crystal, space group, system, functional, remark, result
wurtzite gallium nitride, -, "pair made of Fe at the Ga position and a N vacancy defect, charge +1, spin 5/2, about Cs symmetry, nucleus: Ga with 3 N at 1.92 Å, 3.23 Å from the atom with the most spin", DD-PBE0 on HSE06 geometries, the isotropic part lacks core polarization, "isotropic hf interaction constant a of ⁶⁹Ga 11.5 MHz; b(⁶⁹Ga) (axial hf term, A∥ = a + 2b) 1.88 MHz"
oxidation by aqueous peracetic acid (PAA) of the Ge–Ge bond in germanium modeled as a GeH(GeH3)(OH)–GeH3 cluster, -, "microsolvated by 3 additional H2O, c(etchant) = 1 mol/L, oxidation in multiple steps", ωB97M-V/SMD//B3LYP-D4, "this method missed its lab check; probably too high, as this functional overestimates saddles with a long O-O bond", "Gibbs energy of the third transition state relative to the separated reactants (Ge-O forms, Ge-Ge breaks and O-O breaks, 25 °C) 106.2 kJ/mol"
gas-phase dissociation Sn(acac)⁺ → Sn⁺ + acac, -, acac: acetylacetonato, ωB97M-V//ωB97X-D3(BJ), not checked against measurements, reaction energy for dissociation at 0 K 4.98 eV
amorphous SiO2 surface at a coverage of 4.1 OH per nm², -, "O atom (in C7H9O2Si; bonded to H and Si; accepting an H bond from O) of the adsorbed product of the step O-SiPh(OMe)2* + H2O → O-SiPh(OH)(OMe)* + MeOH (earlier: SiPh(OMe)3 binds at O-H and loses OMe as MeOH), surface coverage 0.69 nm⁻²", HSE06 ΔSCF on r2SCAN+rVV10 geometries, "not checked against measurements; one small patch, and a learned potential made the glass; the surface is metastable, as it has a lower form; the product may have lower forms", ΔBE(O 1s) vs. gas-phase H2O (reference O bonded to 2 H) -0.83 eV
layered hexagonal (held flat) Ga0.75Sc0.25N with compensating vacancies on 4.17% of the cation sites and compensating vacancies on 4.17% of the N sites, -, "fully relaxed Ga34Sc12N46 supercell, one special quasi-random structure", DFT (LDA), -, unit-cell edge length a 3.380 Å; c-axis lattice constant 4.494 Å
clean C54-TiSi2(001) relative to a-SiO2 with a surface coverage of 4.1 OH nm⁻², -, "initial uptake of (ethylcyclopentadienyl)(pyrrolyl)ruthenium with no inhibitor, precursor pressure of 10 Pa", transition-state theory on rev-vdW-DF2//r2SCAN+rVV10 (no better than guessing on published processes), "this method missed its lab check on sticking probabilities; first steps on ideal surfaces, not a film's selectivity; one patch of a glass that a learned potential made; the limits are for a further step that takes 1 s or no time; the slab has a lower form; this approach missed its lab check on selectivity; uptake on SiO2 is rough; uptake on TiSi2(001) may be too high", lower bound on log10 of the TiSi2(001):SiO2 uptake-rate ratio at 150 °C 0.0; upper bound on log10(r_TiSi2(001)/r_SiO2) at 150 °C 6.9
"Σ3 (112) symmetric tilt grain boundary about the [1-10] axis in CsCl-type NiAl, with an interstitial C", -, 1.24 solutes per nm² of boundary, RPBE, not checked against measurements, segregation energy from the same sort of site in bulk NiAl (negative if bound) at the most stable site -1.00 eV
CHF2CFCF3 + H⁻ channel of DEA to gaseous CF3CHFCHF2, -, "parent molecule: 1,1,1,2,3,3-hexafluoropropane", B2GP-PLYP-D3(BJ)//ωB97X-D3(BJ), not checked against measurements, 0 K thermochemical threshold energy 3.72 eV
GeBr2I + I channel of gas-phase GeBr2I2 dissociation, -, -, PBE0-D3(BJ)//ωB97X-D3(BJ), not checked against measurements, BDE at 0 K 2.36 eV
"decomposition SiClF* → SiCl* + F* over Si-terminated IrSi(011), indexed with b < a < c", -, -, RPBE//rev-vdW-DF2, -, forward activation barrier from the adsorbed reactant 0.40 eV
amorphous InGaZnO4 (cooled at 3 K/ps), -, "In atom (with a share of the trapped electrons; neighbours O at 2.08, 2.26, 2.27 and 2.49 Å; nearest metal Ga at 2.61 Å; 1.78 Å from the defect) at an O vacancy (charge 0; the missing O was bonded to 1 In, 1 Ga and 1 Zn; nearest metals Ga at 1.5 Å, Zn at 1.8 Å, In at 1.8 Å, In at 3.4 Å and Zn at 3.4 Å)", LAK ΔSCF on r2SCAN geometries, not checked against measurements; a learned potential made the glass, indium 3d core-level binding energy minus its mean value in the film without defects -0.16 eV
beta-gallium oxide, -, "vacancy-assisted diffusion of substitutional Sc on Ga sites, path: the lowest for long-range travel along one line, charge -3", DFT (r2SCAN), depends on the cell's size; a rival form or path lies close; not checked against measurements, "lowest eigenvalue of the saddle-point elastic dipole tensor relative to the orientation-averaged ground state (positive for lattice expansion) -3.7 eV; intermediate principal component of the activation elastic dipole, saddle point minus orientation-averaged ground state (positive if it expands the crystal) 3.3 eV; ΔP_max, largest principal elastic dipole of the transition state after subtracting the orientation-averaged ground-state dipole (positive for dilatation of the crystal) 17.9 eV"
"CO/rutile SnO2(110), hydroxylated (terminal OH: 4.7 nm⁻², bridging OH: 4.7 nm⁻²)", -, "intact molecule, surface coverage 0.78 nm^-2", r2SCAN+rVV10, not checked against measurements; depends on the slab's thickness, "adsorption energy, defined as E(adsorbate/surface) − E(surface) − E(free adsorbate) -0.21 eV"
HfO2 in the tetragonal P42/nmc phase with 25% cerium substitution on the cation sublattice, -, "fully relaxed Hf24Ce8O64 supercell, one special quasi-random structure", r2SCAN+rVV10, "the tetragonal cell is distorted, and is tetragonal only on average", "shortest pseudocubic lattice parameter 5.154 Å; pseudocubic lattice parameter b_pc, with a_pc ≤ b_pc ≤ c_pc 5.155 Å; largest pseudocubic lattice parameter 5.271 Å"
O at the fcc Cu Σ17(410)[001] symmetric tilt grain boundary, -, solute concentration at the boundary of 1 atom/0.79 nm², RPBE, the same calculation in r2SCAN missed its lab check, energy change on moving the solute from an interstitial site in bulk Cu to the most stable segregation site -1.10 eV
conversion of Al(CH3CH(CH2)CH3)3* and IrF6* into Al(CH3CH(CH2)CH3)3F* and IrF5* on aluminum/iridium-terminated IrAl(110), -, -, r2SCAN+rVV10//rev-vdW-DF2, this method puts whole depositions too far uphill; the surface itself rearranges; a bond is so stretched that an adsorbate may be little more than its pieces, ΔE_rxn (species adsorbed separately) -2.66 eV
amorphous AlN, -, "reaction Al-N + H2O → Al-OH + H-N of one molecule with one Al-N bond, at one 1.83 Å bond picked as typical, with the attacked Al bonded to 4 N, and the leaving N to 4 Al at angles of 104°, 108° and 114° to the bond", r2SCAN+rVV10, this method missed its lab check on reaction energies; a learned potential made the glass; other bonds change too; the search is unsure in glasses with a metal; the molecule falls apart with no barrier; the attacked bond doesn't fully break, "ΔE_rxn (vs. free molecule + empty glass, negative = favourable) 1.86 eV"
W(110) surface covered by half a monolayer of oxygen on triply coordinated sites in a (2×1) pattern, -, "reaction aniline → C6H6N* + H* (by C-H scission, on the surface's metal atoms), 1.13 nm² surface unit cell, gas-phase pressure of 10 Pa", transition-state theory on r2SCAN+rVV10, this method missed its lab check on sticking probabilities; assumes that the H is carried off, "log10(r_net / s⁻¹) per site at 150 °C, competing reactions neglected 1.7; log10(r_net / s⁻¹) per site at 250 °C, competing reactions neglected 2.0; log10(r_net / s⁻¹) per site at 350 °C, competing reactions neglected 1.5; log10(r_net / s⁻¹) per site at 450 °C, competing reactions neglected 1.2"
"amorphous Si3N4, surface groups: 4.3 NH2/nm² + 4.3 NH/nm²", -, "(cyclopentadienyl)tris(dimethylamido)hafnium adsorbed on a full inhibitor layer of acetylacetone (enol) (bound by Hacac + NH2* → C5H7O2* + NH3; 3.4 per nm²), less one molecule per cell,, 1.16 nm² supercell", transition-state theory on optB88-vdW//r2SCAN+rVV10, not checked against measurements; one patch of a glass that a learned potential made; the slab has a lower form; with estimated vibrations, "Arrhenius activation energy of molecular desorption at 250 °C 1.05 eV; log10[k_des,mol (s⁻¹)] at 150 °C 6.6; log10[k_des,mol (s⁻¹)] at 250 °C 9.0; log10[k_des,mol (s⁻¹)] at 350 °C 10.6"
clean C54-TiSi2(001) surface, -, "MoCl5 adsorbed on a full inhibitor layer of butanethiol (bound by BuSH → C4H9S* + H*; 5.1 per nm²), 1.57 nm² surface unit cell, gas-phase pressure of 10 Pa", transition-state theory on optB88-vdW//r2SCAN+rVV10, "not checked against measurements; each molecule is taken to wait as the bound ion; the adsorbed precursor is ionized, so this holds only at about one per cell; the slab has a lower form; with estimated vibrations", "lg θ_eq for molecular adsorption at 400 °C, with no reactions considered -2.2"
amorphous HfO2 with 6.7 OH per nm², -, "HfI4 adsorbed on a full inhibitor layer of acetylacetone (enol) (bound by Hacac + OH* → C5H7O2* + H2O; 3.3 per nm²), less one molecule per cell,, 1.19 nm² cell", rev-vdW-DF2//r2SCAN+rVV10, not checked against measurements; includes a rearrangement of the surface; one patch of a glass that a learned potential made, "adsorption energy for molecular (undissociated) adsorption, negative if favorable -0.95 eV"
"Si(100)-(2×1), with one NH2 and one H on each dimer, and every NH2 on the same side of the row", -, "reaction N-H* + SiH(NMe2)3 → N-SiH(NMe2)2* + HNMe2 (first ligand exchange), 1.18 nm² cell", r2SCAN+rVV10, -, "Δμ_⊥ per cell (TS minus unreacted surface, positive toward vacuum) 0.51 e Å; q_Hirshfeld(reacting H) at the TS 0.07 e; q_Hirshfeld(reacting Si) at the TS 0.42 e; Δμ_⊥ per cell after the step vs. the surface before it (positive outward, any gas product removed) 0.13 e Å"
amorphous In2O3, -, "O atom (bonded to 4 In; 3.28 Å from the defect) at an O vacancy (charge +2; the missing O was bonded to 3 In; nearest metals In at 2.2 Å, In at 2.4 Å, In at 2.6 Å, In at 3.2 Å and In at 3.6 Å)", HSE06 on r2SCAN geometries, such values missed their lab check; a learned potential made the glass, ¹⁷O quadrupole coupling constant (C_Q) 1.37 MHz
lone bismuth adatom on suspended monolayer 1H-MoSe2 with one Mo vacancy and its entire first Se coordination shell of six atoms also vacant, -, -, RPBE on r2SCAN+rVV10 geometries, the same calculation in r2SCAN+rVV10 missed its lab check; the empty opening is metastable, depth of the deepest binding site below the free-atom energy (positive if bound) 5.20 eV; energy at the global minimum site vs. adatom on the pristine sheet -5.24 eV
scandium-doped tetragonal HfO2 (space group P42/nmc) with Sc on 18.8% of its cation sites and compensating vacancies on 4.69% of its O sites, -, "fully relaxed Hf26Sc6O61 supercell, one special quasi-random structure", DFT (LDA), "the same calculation in r2SCAN+rVV10 missed its lab check; the tetragonal cell is distorted, and is tetragonal only on average; nearer to cubic than to tetragonal", mean static dielectric constant at fixed strain 24.5; lowest principal static κ at fixed strain 22.6; intermediate principal value of the clamped static dielectric tensor 23.7; highest principal static relative permittivity at constant strain 27.2
cubic NiSi2 (nickel disilicide), Fm-3m, Cl interstitial, DFT (r2SCAN), not checked against measurements; the real crystal may never be dilute in its defects; a host atom left its site as it relaxed; may depend on the cell's size, "relative formation energy of Cl (most stable site = 0) under extreme Ni-rich conditions, at which a native defect forms at no energy cost 2.92 eV; relative formation energy of Cl (most stable site = 0) under extreme Si-rich conditions, at which a native defect forms at no energy cost 2.17 eV; formation energy above that of the most favorable Cl site, for chemical potentials at the middle of their allowed range 2.55 eV"
dissociative electron attachment to gas-phase Mo(NH2) giving NH2⁻ and Mo, -, -, B2GP-PLYP-D3(BJ)//ωB97X-D3(BJ), not checked against measurements; a structure keeps a stray imaginary mode, 0 K thermochemical threshold energy 2.12 eV
an O vacancy in amorphous In-Ga oxide (In:Ga = 3:1), -, 180-atom sample no. 8, hybrid DFT (HSE06), a learned potential made the glass; not checked against measurements; corrected for the glass's own relaxation, "percolation barrier for migration, referenced to the deepest site, charge +2 1.67 eV"
3C-silicon carbide, -, "Zn interstitial, charge state +2, free-carrier scattering neglected", r2SCAN + T-matrix and Boltzmann transport, "this method missed its lab check on dopants that give free carriers; the defect's scattering is probably a little low; may not be converged in the phonon mesh; rough, as it's largely extrapolated to long waves", lattice part of the thermal conductivity at 300 K with 1 × 10²¹ defects per cm³ 79.5 W/m-K
isolated neutral Ar–Sn atom pair, -, "lowest state found, E_int/V_nn, with V_nn the nuclear repulsion energy", scalar-relativistic r2SCAN, not checked against measurements, ratio of the interatomic potential to the unscreened nuclear Coulomb repulsion at 1.2 Å 0.00663; ratio of the interatomic potential to the unscreened nuclear Coulomb repulsion at 1.3 Å 0.00497; ratio of the interatomic potential to the unscreened nuclear Coulomb repulsion at 1.4 Å 0.00368; ratio of the interatomic potential to the unscreened nuclear Coulomb repulsion at 1.5 Å 0.00271; ratio of the interatomic potential to the unscreened nuclear Coulomb repulsion at 1.6 Å 0.00198; ratio of the interatomic potential to the unscreened nuclear Coulomb repulsion at 1.8 Å 0.00104
"Pbcn-phase HfO2 with Al substituting 18.8% of the cations, compensated by O vacancies at 4.69% of O sites", -, "fully relaxed Hf26Al6O61 supercell, one special quasi-random structure", r2SCAN+rVV10, -, ECN of Al 4.8; mean bond distance of Al to its bonded neighbours 1.862 Å; ECN of Hf 5.7; mean bond distance of Hf to its bonded neighbours 2.072 Å; ECN of O 2.8; mean bond distance of O to its bonded neighbours 2.022 Å
reaction Ir(CH2CHCH2)3(g) + 9/2 N2H4(g) → Ir(s) + 9 HCN(g) + 12 H2(g), -, -, rev-vdW-DF2, "this method missed its lab check, putting depositions too far uphill", "reaction energy (electronic) 9.60 eV; thermodynamic driving force as ΔG of reaction at 200 °C, each gas at 1 bar -3.74 eV; thermodynamic driving force as ΔG of reaction at 300 °C, each gas at 1 bar -5.87 eV; thermodynamic driving force as ΔG of reaction at 400 °C, each gas at 1 bar -8.04 eV"